- tetragonal strontium molybdate(VI): PBE+D3 (remark: the highest polar mode's) TO(Γ) frequency 793 1/cm
- orthorhombic PdSe2 (Pbca): B3LYP (remark: it relaxed far from the starting structure; the highest polar mode's) TO(Γ) frequency 247 1/cm
- Sc₃CrO₆ (R3̄, no. 148): PBE (remark: the highest polar mode's) TO(Γ) frequency 600 1/cm
- antimony selenide iodide (Pnma, no. 62): PBE0 (remark: the highest polar mode's) TO(Γ) frequency 232 1/cm
- anatase titanium(IV) oxide (I4₁/amd, no. 141): BLYP (remark: the highest polar mode's) TO(Γ) frequency 386 1/cm
- rock-salt SrO (Fm-3m): PBE TO(Γ) frequency 189 1/cm; vs observed: zone-centre TO phonon = 227 cm⁻¹
- CsCl-type thallium monoiodide (Pm3̄m, no. 221): r2SCAN0 TO(Γ) frequency 24.4 1/cm; vs observed: zone-centre TO phonon = 52 cm⁻¹ (CsCl type)
- rutile tin(IV) oxide: HSE06+D3 (remark: the highest polar mode's) TO(Γ) frequency 621 1/cm
- CdSiP2 (I-42d): r2SCAN0 (remark: the highest polar mode's) TO(Γ) frequency 499 1/cm
- orthorhombic potassium tetrathioantimonate: PBE+D3 (remark: the highest polar mode's) TO(Γ) frequency 362 1/cm
- LiH (Fm-3m): PBE TO(Γ) frequency 584 1/cm; vs observed: zone-centre TO phonon = 583.97 cm⁻¹
- diamond cubic elemental tin: optB88-vdW TO(Γ) frequency 173 1/cm, zone-center LO phonon frequency 173 1/cm; vs observed: zone-centre TO phonon = 197 cm⁻¹ (α-Sn, diamond structure, degenerate with LO), zone-centre LO phonon = 6 THz (α, 90 K, inelastic neutron scattering)
- zinc-blende boron monophosphide: HSE06+D3 TO(Γ) frequency 865 1/cm; vs observed: zone-centre TO phonon = 799 cm⁻¹ (zincblende, 298 K, Raman scattering)
- spinel zinc iron oxide: PBE+U (remark: the highest polar mode's) TO(Γ) frequency 478 1/cm
- 3C-aluminium nitride: r2SCAN+D4 TO(Γ) frequency 671 1/cm; vs observed: zone-centre TO phonon = 655 cm⁻¹ (zincblende)
- cubic perovskite barium zirconium oxide: LAK (remark: the highest polar mode's) TO(Γ) frequency 479 1/cm
- rock-salt cobaltous oxide (Fm3̄m, no. 225): PBE+U (remark: the mean of the levels into which its lower symmetry splits it) TO(Γ) frequency 311 1/cm; vs observed: zone-centre TO phonon = 347 cm⁻¹ (rock-salt, neutron scattering)
- plumbous fluoride (Fm3̄m, no. 225): MS2 TO(Γ) frequency 105 1/cm; vs observed: zone-centre TO phonon = 102 cm⁻¹ (fluorite, infrared-active F1u mode)
- rock-salt columbium carbide: HSE06 TO(Γ) frequency 547 1/cm; vs observed: zone-centre TO phonon = 17 THz (zone-centre optical mode, TO and LO not distinguished)
- chalcopyrite zinc germanium diphosphide (I4̄2d, no. 122): BLYP (remark: the highest polar mode's) TO(Γ) frequency 347 1/cm
- rock-salt rubidium fluoride: optB88-vdW TO(Γ) frequency 162 1/cm; vs observed: zone-centre TO phonon = 154 cm⁻¹
- cubic barium difluoride (Fm3̄m, no. 225): revPBE+D3 TO(Γ) frequency 163 1/cm; vs observed: zone-centre TO phonon = 189 cm⁻¹ (infrared absorption maximum)
- wakefieldite-(Nd) (neodymium orthovanadate): revPBE (remark: the highest polar mode's) TO(Γ) frequency 765 1/cm
- γ-CuBr (F-43m): r2SCAN-L TO(Γ) frequency 126 1/cm; vs observed: zone-centre TO phonon = 125 cm⁻¹ (zincblende)
- CsCl-type caesium iodide (Pm3̄m, no. 221): vdW-DF-cx TO(Γ) frequency 63.2 1/cm; vs observed: zone-centre TO phonon = 61.5 cm⁻¹ (CsCl type)
- tetragonal bismuth(III) oxybromide: r2SCANh (remark: the highest polar mode's) TO(Γ) frequency 487 1/cm
- rock-salt europium monoselenide: r2SCAN+D3 TO(Γ) frequency 140 1/cm; vs observed: zone-centre TO phonon = 134 cm⁻¹ (cubic, 2 K, IR measurement)
- huanzalaite (magnesium wolframate): revPBE+D3 (remark: the highest polar mode's) TO(Γ) frequency 851 1/cm
- monoclinic nickel tungsten oxide: r2SCAN+U (remark: the highest polar mode's) TO(Γ) frequency 860 1/cm
- 2H-tungsten(IV) selenide (P6₃/mmc, no. 194): RPBE (remark: it relaxed far from the starting structure; the highest polar mode's) TO(Γ) frequency 294 1/cm
- orthorhombic bismuth sulphide: LDA (remark: the highest polar mode's) TO(Γ) frequency 291 1/cm
- chalcostibite CuSbS2 (Pnma): revPBE (remark: the highest polar mode's) TO(Γ) frequency 313 1/cm